Calculated properties

r2SCAN run on a-Ga2O3, O atom (bonded to 4 Ga; 2.29 Å from the defect) at interstitial H (charge -1; as a hydroxyl; nearest metals Ga at 2.4 Å, Ga at 2.5 Å, Ga at 2.5 Å, Ga at 2.6 Å and Ga at 2.9 Å) (remark: such values missed their lab check; a learned potential made the glass; metals trap two of the electrons, and in HSE06 such forms are almost never as stable as charge +1) finished: ¹⁷O quadrupolar coupling constant C_Q = 4.49 MHz, quadrupolar asymmetry parameter η_Q = 0.45
r2SCAN run on Mo (Im-3m), Ag on Mo's site next to a vacancy of Mo, in the lowest form on its migration path (remark: the same calculation in PBEsol missed its lab check) finished: P_min, lowest principal value of the elastic dipole tensor P_ij (P > 0 for expansion) = -10.7 eV, median of the three elastic dipole tensor eigenvalues (positive when the crystal tends to expand) = -6.8 eV, largest principal value of the elastic dipole tensor (positive for lattice expansion) = -6.8 eV
ωB97M-V//ωB97X-D3(BJ) run on gaseous Si(CH2SiMe3)Cl3, name: trichloro(trimethylsilylmethyl)silane finished: C 2p contribution to the hole orbital after ionisation without geometry relaxation = 62 %, Cl 3p contribution to the hole orbital after ionisation without geometry relaxation = 14 %, Si 3p contribution to the hole orbital after ionisation without geometry relaxation = 13 %, H 1s contribution to the hole orbital after ionisation without geometry relaxation = 6 %, r_rms (ionized orbital, vertical ionization) = 2.4 angstrom
ωB97M-V/C-PCM//B3LYP-D4 run on the aqueous cleavage of the Si-Si bond of SiH(OH)-SiH2 in the ring SiH(OH)(SiH2)4 (a cluster model of amorphous silicon) by HF2⁻, 3 further explicit waters, etchant at 1 mol/L, associative path (remark: this method missed its lab check) finished: free energy of the pre-reaction complex with respect to the isolated reactants at 25 °C = 25.2 kJ/mol, ΔG of TS1 for Si-F bond formation at 25 °C with respect to the separate reactants = 44.7 kJ/mol, ΔG for forming the first intermediate, an adduct, from the separate reactants at 25 °C = 24.5 kJ/mol, ΔG(TS2, Si–Si cleavage) vs. separated reactants at 25 °C = 47.4 kJ/mol, relative free energy of the bond-cleaved second intermediate bearing a new group on its center (25 °C, sum of isolated reactants set to zero) = 27.4 kJ/mol, ΔG(TS3, 2 H transfers) vs. separated reactants at 25 °C = 41.5 kJ/mol
HSE06 on r2SCAN+rVV10 geometries run on α-PbO2-type TiO2 with 2 Mg for Ti and 2 O vacancies in 8 formula units, lowest arrangement found, stress-free, space group P1 (remark: not checked against measurements; the α-PbO2-type cell is probably only metastable; the α-PbO2-type cell is partly reconstructed; the α-PbO2-type cell's phonons weren't tested) finished: calculated band-gap energy = 4.51 eV
r2SCAN ΔSCF on HSE06 geometries run on SiO2/Si3N4 (model 2), Si atom (bonded to 4 O at 1.61 to 1.64 Å; 0.3 Å into the amorphous Si3N4 from the interface) in a stack (remark: atoms' shifts narrowly missed their lab check; one small model of the interface; the frozen core made Si's shifts 12% too large in test molecules) finished: silicon 2p binding energy minus its average over the interior of the amorphous Si3N4 layer = 1.66 eV
PBEsol run on sphalerite (ZnS), diffusion of interstitial phosphorus, path: the lowest for long-range travel, charge -1 (remark: not checked against measurements) finished: migration energy ΔE_m = 0.73 eV
a collision-limit estimate on ωB97M-V//PBE0-D3(BJ) run on gas-phase reaction GaMe2(SiH3) → GaMe(SiH3) + Me (remark: not checked against measurements) finished: log10 of the upper-bound first-order rate constant (s⁻¹) in the high-pressure limit at 200 °C = -16.1, log10 of the upper-bound first-order rate constant (s⁻¹) in the high-pressure limit at 300 °C = -10.2, log10 of the upper-bound first-order rate constant (s⁻¹) in the high-pressure limit at 400 °C = -6.0
r2SCAN-D4//ωB97X-D3(BJ) run on gas-phase dissociative electron attachment e⁻ + InMe2(OH) → InMe2⁻ + OH (remark: not checked against measurements) finished: thermochemical threshold at 0 K = 2.68 eV
r2SCAN+rVV10 run on MgF2 (110), reaction Mg* + 2 F* + CH4(g) → Mg vacancy + MgF(CH3)(g) + HF(g) at a top Mg atom (originally bonded to 5 F), 1.58 nm² surface cell (remark: this method missed its lab check on which materials etch) finished: overall reaction energy per removed atom = 8.26 eV
PBEsol on r2SCAN+rVV10 geometries run on periodic stack of TiO2 and SnO2 (001) layers sharing one rutile lattice, 5 and 1 cation planes in turn, stress-free, space group Cmcm, the ideal rutile cell's axes a ≤ b (remark: this method missed its lab check; the rutile cell can't hold a distortion that may lower it) finished: electronic contribution to the permittivity along a = 6.66, high-frequency dielectric constant along b = 6.66, optical dielectric constant along the c axis = 7.80
r2SCAN run on amorphous In-Ga-Zn oxide (In:Ga:Zn = 3:1:2), O atom (bonded to 2 In and 2 Zn; to 1 In and 2 Zn without the defect; 2.87 Å from the defect) at an O vacancy (charge +2; the missing O was bonded to 1 In, 1 Ga and 2 Zn; nearest metals Zn at 2.3 Å, In at 2.7 Å, Zn at 2.7 Å, Ga at 2.9 Å and Ga at 3.3 Å) (remark: not checked against measurements; a learned potential made the glass; without the cell's charged background, about 0.2 eV higher per unit of positive charge; with the core hole its sign may differ) finished: O 1s binding energy shift in the initial-state approximation, relative to the O mean in the pristine film = -0.60 eV, change in the atom's initial-state O 1s binding energy on introducing the defect = 0.16 eV
PBEsol run on AlN(10-10) with 1 ML NH2 atop surface Al and 1 ML H atop surface N (one per site), band of the antisymmetric C-H stretch of CH3 bonded to N (the higher in wavenumber of 2 such; 2 modes per cell) at the reacting site after the step N-H* + Hf(NEtMe)4 → N-Hf(NEtMe)3* + HNEtMe, cell area 0.9 nm² (remark: not checked against measurements; the product may have lower forms; rough, from few k-points) finished: IR band intensity per simulation cell (sum over both field directions parallel to the surface) = 24 km/mol
optB88-vdW//rev-vdW-DF2 run on SiCl adsorbed on Si-terminated tetragonal MoSi2(112) precovered with 7.3 Si per nm², 1.24 nm² cell (remark: the same calculation in rev-vdW-DF2 missed its lab check on clean surfaces; the surface itself rearranges; the layer rearranges into a lower form than its reference; the search may have missed a lower arrangement of the layer) finished: formation energy E_f with respect to gaseous SiH4, HCl and H2 = -1.03 eV, change in adsorption energy relative to the clean surface (positive = weaker binding) = -0.05 eV
RPBE run on Si atom adsorbed on the Si-terminated C49-HfSi2(021) surface, top atoms rearranged into the most stable geometry found in the bulk-terminated surface cell (remark: not checked against measurements; uses lower magnetic states in which it wasn't relaxed) finished: effective formation energy, measured from the perfectly stoichiometric bulk crystal at 300 °C = 0.24 eV
LDA run on SrTiO3-based perovskite alloy with 1 La on the Sr sublattice and 1 Al on the Ti sublattice per 4 formula units, lowest-energy ordering found, film strained +1% biaxially in the (001) plane, symmetry P1, pseudocubic axes chosen so that a ≤ b (remark: the same calculation in PBEsol on the r2SCAN+rVV10 structure missed its lab check; for one orientation of the dopants) finished: electronic contribution to the permittivity along a = 5.77, high-frequency dielectric constant along b = 5.63, optical dielectric constant along the c axis = 5.72
HSE06 run on single N-for-O substitution in an amorphous oxide with cation composition In:Ga:Zn = 1:3:2, for E_F at the conduction band minimum and ½N2 and ½O2 reservoirs, at the oxygen site formerly bound to gallium at 1.82 and 1.88 Å and zinc at 1.94 Å (remark: a learned potential made the glass; not checked against measurements, and a related check on crystals missed; one site in one model) finished: E_f (q = +1) = 5.95 eV, E_f (q = -1) = 3.61 eV
optB88-vdW//rev-vdW-DF2 run on reaction chd(g) → 4 C(s) + 2 CH4(g), chd: 1,3-cyclohexadiene (remark: not checked against measurements) finished: ΔE_rxn (electronic) = -2.65 eV, Gibbs free energy of reaction at 200 °C and 1 bar partial pressure of each gas = -3.22 eV, Gibbs free energy of reaction at 300 °C and 1 bar partial pressure of each gas = -3.32 eV, Gibbs free energy of reaction at 400 °C and 1 bar partial pressure of each gas = -3.42 eV
CCSD(T)//ωB97X-D3(BJ) run on the gas-phase dissociative ionization e⁻ + CHBr2 → CHBr⁺ + Br + 2 e⁻ (remark: not checked against measurements) finished: thermochemical threshold at 0 K = 11.88 eV
ωB97M-V/C-PCM//B3LYP-D4 run on aqueous-phase hydrolysis of the Ge-Si linkage by water in the GeH(GeH3)(SiH3)-SiH3 cluster representing SiGe, direct reaction in pure water with 3 more waters included explicitly, no intermediate adduct (remark: this method missed its lab check; ωB97M-V's barriers for Ge and SiGe are far above those from measured etch rates) finished: effective activation Gibbs energy at 25 °C (maximum rise above the lowest preceding minimum, reactants included) = 210.1 kJ/mol, per-bond log10 TST rate (rate in s⁻¹) in water alone at T = 25 °C = -24.0
rev-vdW-DF2 run on interstitial O atom beneath the Ir(111) surface, least tightly bound of 6 adsorbed O per cell (10.3 per nm²), incorporated at its most favorable site 2.15 to 4.3 Å into the slab, with the others kept on the surface finished: O height above the topmost atoms of the clean surface = -3.66 angstrom, shortest O–Ir distance = 1.95 angstrom, shortest distance from this oxygen atom to another oxygen atom of the layer = 5.28 angstrom, Bader net atomic charge Q(O) = -0.85 e
ωB97M-V//r2SCAN+rVV10 with a CCSD(T) cluster correction run on α-cristobalite SiO2(101) surface with a single-silanol density of 4.9 nm⁻², reaction O-H* + O-BCl2* → (O)2BCl* + HCl (later ligand exchange; following O-H* + BCl3 → O-BCl2* + HCl; the grafted B is bonded to one O of the surface), 1.63 nm² surface cell (remark: r2SCAN+rVV10 missed its lab check on barriers) finished: ΔE‡ = 0.92 eV, E_b,rev referenced to the adsorbed products = 0.82 eV
ωB97M-V/SMD//B3LYP-D4 with 12 explicit outer waters and a learned potential's vibrations run on the aqueous conversion of [Ta(C4H5NO4)(OH)3] (octahedral, singlet, ligand bound by 1 amine N and 2 carboxyl O) to [Ta(C4H6NO4)(OH)4(H2O)] (octahedral, singlet, ligand bound by 1 carboxyl O, protonated at amine N), balanced by liquid water; ligand, in any protonation state: L-aspartate (remark: not checked against measurements; unsure by about 10 kJ/mol) finished: standard free energy change ΔG° at 25 °C = 4.0 kJ/mol
optB88-vdW//rev-vdW-DF2 run on Ti7Br16 (Pnnm) (remark: not checked against measurements; has imaginary modes; open d shells are described poorly without a U) finished: heat of formation (from solid Ti and Br₂ gas) = -1.50 eV per atom